- IrNi4Zr (F-43m, cubic): DFT (PBE) ΔHf -0.38 eV/atom
- MgTe:Na (N_Na = 10^16.5 cm⁻³, T_growth = 325 °C, anion share = 1): HSE (33% exact exchange) defect and phase energies in mass action log10 dopant solubility [cm^-3] 16.14, supersaturation (μ − μ_sat) 0.0278 eV